First-principles data

Within r2SCAN+rVV10, the band of the antisymmetric deformation of CH3 bonded to Si (6 modes per cell) at the reacting site before the step O-SiMe3* + MgCp2 → O-Mg(C5H5)* + Si(C5H5)Me3 (earlier: SiMe3(NMe2) binds at O-H and loses NMe2 as HNMe2) on α-cristobalite SiO2(101) with 4.9 single silanols per nm² (1.6 nm² cell) (remark: such values missed their lab check in r2SCAN+rVV10) is found to have a harmonic band position averaged over modes with intensities as weights of 1455 cm^-1 and a vibrational wavenumber in the harmonic approximation with hydrogen exchanged for deuterium of 1049 cm^-1.